Computed values

An O atom (bonded to 1 In, 1 Ga and 1 Zn; 3.73 Å from the defect) at interstitial H (charge +1; as a hydroxyl; nearest metals Ga at 2.4 Å, Zn at 2.4 Å, Zn at 2.5 Å, Zn at 2.8 Å and Ga at 2.9 Å) in amorphous InGaZnO4 was studied in LAK on r2SCAN geometries (remark: such values missed their lab check; a learned potential made the glass), where its quadrupole coupling C_Q of ¹⁷O equals -2.85 MHz.